First-principles data

- orthorhombic InGaSSe (Pmn21), (100) slab, film 5.8 angstroms in thickness: PBEsol electron affinity (EA) 4.91 eV
- 6R-tantalum diselenide, bismuth-on-selenium substitution (site 1 of 4), substitution level 1/16: HSE06+D3(BJ) (remark: doubtful: the cells may differ in a second way, such as a distortion that only some of them made, so their differences needn't come from the stated change) density of electronic states g(E) within roughly 0.4 eV on either side of the Fermi level 0.389 states/eV per atom
- Cr4GeC2As (P-6m2), N substituting for C, 1 in 8: HSE06 density of electronic states g(E) within roughly 0.4 eV on either side of the Fermi level 0.239 states/eV per atom, spin polarization P close to the Fermi level 0.37 %, largest on-site spin moment 2.884 μ_B
- cubic La2IrPd (Fm-3m), (110) slab, film 5.0 angstroms in thickness: r2SCAN+SOC (remark: doubtful: it includes the strain energy of another functional's geometry) E_surf 0.72 J/m^2
- monoclinic Sc4Ni4GaSi3 (P2/m): MS-B86bl density of electronic states g(E) within roughly 0.4 eV on either side of the Fermi level 0.654 states/eV per atom
- orthorhombic CuBiSF2 (Cmcm): vdW-DF-cx (remark: doubtful: it relaxed to a cell whose proportions differ from the given one's by over 8%) V/N 17.1 Å3/atom
- rhombohedral Sb2Se2Te (R3m): DD-RSH-CAM computed maximum gap around the Fermi energy 0.599 eV, computed HOMO-LUMO gap 0.599 eV
- rhombohedral V4Pt (R-3m), (10-11) slab, film 3.5 angstroms in thickness: r²SCAN mean nearest-neighbour distance 2.122 Å, film thickness (nucleus to nucleus) 2.240 Å, closest atom–atom distance 2.017 Å
- V11Ir (Immm), (001) surface, 18.7 Å film: PBEsol E_surf 2.99 J/m^2
- MgZrPdCu (F-43m), (110) surface, 11.3 Å film: LDA workfunction 3.96 eV
- cubic MgIrRhAl (F-43m), neutral iridium antisite on the rhodium site, calculated in a cell of 32 atoms: r2SCAN-L density of electronic states g(E) within roughly 0.4 eV on either side of the Fermi level 0.305 states/eV per atom
- In2BiSbTe4 (P2/m), neutral In-on-Bi antisite, 32-atom cell, from the pure elements: PET-OMat-S (machine-learned potential) energy of formation -0.29 eV
- hexagonal Ag3Te (P63/mmc), (0001) slab, film 9.5 angstroms in thickness: PBEsol density of electronic states g(E) within roughly 0.2 eV on either side of the Fermi level 0.306 states/eV per atom
- KCuS (Pnma), (001) surface, 12.4 Å film: HISS computed E_g 2.72 eV
- rhombohedral La6Rh2CoPt (R3): optB88-vdW density of electronic states g(E) within roughly 0.4 eV on either side of the Fermi level 0.710 states/eV per atom
- monoclinic Nb4Au (C2/m), (001) slab, film 5.4 angstroms in thickness: HSE06 workfunction 3.72 eV
- triclinic MoSi3C4 (P1): AM05 density of electronic states g(E) within roughly 0.4 eV on either side of the Fermi level 0.339 states/eV per atom
- monoclinic K2VBr6 (C2/m), (110) slab, film 11.7 angstroms in thickness: HSE06 ionization potential 7.09 eV
- monoclinic Sr2LaTaO6 (P21/c), calcium-on-lanthanum substitution, substitution level 1/4: DD-PBE0 computed maximum gap around the Fermi energy 5.062 eV, computed HOMO-LUMO gap 0.665 eV, net spin magnetisation per cell 1 μ_B, largest on-site spin moment 0.270 μ_B
- AuAl (I4/mcm), Ni substituting for Al, 1 in 16: HSE06 ΔE_sub 1.62 eV
- rhombohedral CaYAsS (R3m): PET-MAD-S 1.6 (machine-learned potential) modulus of rigidity (Hill average) 41.54 GPa, E_Hill 101.3 GPa, isotropic Poisson ratio (VRH) 0.219, polycrystalline P-wave velocity 5.362 km/s, polycrystalline transverse sound velocity 3.217 km/s, Debye temperature from elastic wave velocities 365.3 K
- PdPt3Si8 (C2/m): GAM ΔH_f -0.17 eV atom⁻¹
- triclinic thallium antimony sulfide, arsenic-on-sulfur substitution (site 4 of 4), substitution level 1/16: r²SCAN net spin magnetisation per cell 0.999 μ_B, largest on-site spin moment 0.211 μ_B
- triclinic BiTeSe4 (P-1), tin-on-bismuth substitution, substitution level 1/6: LDA (remark: doubtful: it includes the strain energy of another functional's geometry) ΔE_sub -0.61 eV